First-principles data

SrGe2 in Cmmm by r²SCAN -> density 5.01 g/cm³, energy above competing phases 79 meV/atom, cohesive energy 3.68 eV/atom, states at Fermi level 0.35 per eV per atom
RbFe2F6 in I4_1 by r²SCAN -> largest atomic moment 3.75 μB, magnetisation 0.00 T, size of the spin polarisation at Fermi level 0.0 %, lead of parallel spins over the best other order -46 meV per magnetic atom
NaSrBi in P-62m by GGA-PBE -> volume 34.2 Å³ per atom
CsRbTaSbO6 in C2/m by r²SCAN -> volume 17.1 Å³ per atom
VTcCl6 in P-31c, element: V by r2SCAN+U+V (U and V by linear response) -> largest moment of an atom by r2SCAN+U+V 2.50 μB
TlCuHfSe3 in Cmcm by HSE06 under pressure (with r2SCAN's cells and pressures) -> HSE06 gap's slope with the logarithm of the volume 0.23 eV, least direct HSE06 gap's slope with the logarithm of the volume 0.27 eV, size of the slope of the HSE06 band gap with the logarithm of the volume 0.23 eV
CaPbFe2O5 in Amm2 by r²SCAN -> magnetic moment 0.00 μB per atom
TlBi2O4Br in P4/mmm by HSE06 -> calculated least direct gap 2.99 eV
RbCuMnTe2 in Cmme by r2SCAN+rVV10 -> largest atomic moment 4.16 μB, magnetisation 0.00 T, lead of parallel spins over the best other order -204 meV per magnetic atom
Ca(HSO4)2·H2O in C2/c by r²SCAN -> electronic permittivity by r2SCAN 2.24
Tl2PtSe2 in Pbam by r²SCAN -> volume 26.5 Å³ per atom
NiAuPbSn in P3m1 by r²SCAN -> formation energy -0.08 eV per atom